Calculated properties

crystal	symmetry	system	method	remark	result
Cu2MnGaSe4	I-42m, no. 121	point defect Si(Ga), substituted fraction x = 1/4	PBEsol	-	density of states within about 0.4 eV of the Fermi energy 0.319 states/eV per atom; electron spin polarization in an energy window around EF 68.29 %; net magnetic moment of the simulation cell (spin only) 17 Bohr magnetons; max. atomic spin moment ms 3.949 Bohr magnetons
Ti8Ru3Pd	P4/mmm, no. 123	neutral point defect V(Ru) (site 2 of 2), 48-atom simulation cell	rVV10	-	density of states within about 0.4 eV of the Fermi energy 0.941 states/eV per atom
Th2Fe17H3	R-3m, no. 166	point defect Ta(Th), substituted fraction x = 1/4	r2SCAN	-	density of states within about 0.4 eV of the Fermi energy 0.602 states/eV per atom; electron spin polarization in an energy window around EF -39.67 %; net magnetic moment of the simulation cell (spin only) 77.21 Bohr magnetons; max. atomic spin moment ms 2.699 Bohr magnetons
Ba2Zr6O13	C2/m, no. 12	neutral point defect V(O) (site 1 of 7), 42-atom simulation cell	r2SCAN	-	density of states within about 0.4 eV of the Fermi energy 0.132 states/eV per atom
TaIr(001)	Pmma, no. 51	14.4 Å slab	HSE06	-	density of states within about 0.4 eV of the Fermi energy 0.618 states/eV per atom
Zr8In2C3N3	P-3m1, no. 164	-	HSE06	-	density of states within about 0.4 eV of the Fermi energy 0.206 states/eV per atom
BaCoSi2	Pmmn, no. 59	point defect Ca(Ba), substituted fraction x = 1/8	r2SCAN	-	density of states within about 0.4 eV of the Fermi energy 0.505 states/eV per atom
Pd9Sn2Pb	P-3m1	-	AM05	-	density of states within about 0.4 eV of the Fermi energy 0.470 states/eV per atom; energy relative to the composition-weighted average of Pd3Sn and Pd3Pb in their Pm-3m forms 2.391 meV/atom
HfNi2Si2	I4/mmm, no. 139	-	r2SCAN-L	-	density of states within about 0.4 eV of the Fermi energy 0.557 states/eV per atom
SnGe7	Pm, no. 6	neutral point defect V(Ge) (site 11 of 14), 32-atom simulation cell	r2SCAN	-	density of states within about 0.4 eV of the Fermi energy 0.162 states/eV per atom
Ti3Cr3CN5	P3m1	neutral Cr vacancy (site 3 of 3), 48-atom cell	r2SCAN	not the ground state	density of states within about 0.4 eV of the Fermi energy 0.417 states/eV per atom; electron spin polarization in an energy window around EF 44.03 %; net magnetic moment of the simulation cell (spin only) 28.43 Bohr magnetons; max. atomic spin moment ms 2.559 Bohr magnetons
Zr2PdGa	P4/mmm, no. 123	point defect Al(Ga), 12.5% Al-doped	r2SCAN+SOC	-	density of states within about 0.4 eV of the Fermi energy 0.735 states/eV per atom
NbMo3S7Se	Pm, no. 6	point defect Cr(Mo) (next to 6 S), substituted fraction x = 1/6	rVV10	-	density of states within about 0.4 eV of the Fermi energy 0.319 states/eV per atom; electron spin polarization in an energy window around EF -10.19 %; net magnetic moment of the simulation cell (spin only) 0.560 Bohr magnetons; max. atomic spin moment ms 0.879 Bohr magnetons
Au5Cu	P-62m, no. 189	point defect Ag(Au) (next to 9 Au and 3 Cu), substituted fraction x = 1/30	HSE06	-	density of states within about 0.4 eV of the Fermi energy 0.271 states/eV per atom
Sc4PdNi2Zn	R-3m, no. 166	point defect Mn(Sc) (next to 4 Ni, 1 Pd and 3 Zn), substituted fraction x = 1/16	r2SCAN	-	density of states within about 0.4 eV of the Fermi energy 0.650 states/eV per atom; electron spin polarization in an energy window around EF -0.29 %; net magnetic moment of the simulation cell (spin only) 4.646 Bohr magnetons; max. atomic spin moment ms 4.156 Bohr magnetons
Ta2TiC3	P-3m1, no. 164	-	HSE12	-	density of states within about 0.4 eV of the Fermi energy 0.243 states/eV per atom